Simulation summary

GaAl2N3 (space group Imm2) / PBEsol / static k value 9.1
ZnNi2In (space group P63/mmc) / SevenNet-0 (machine-learned potential) / formation energy from the elements -0.19 eV per atom
K5AuBi2 (space group R-3m) / PBEsol / second-order elastic constant C33 39.67 GPa / second-order elastic constant C44 1.74 GPa / VRH Poisson's ratio 0.348
Pd2Ga2Al (space group P-3m1) / PBEsol / ρλ figure of merit for c-axis transport 16.24 10⁻¹⁶ Ω m²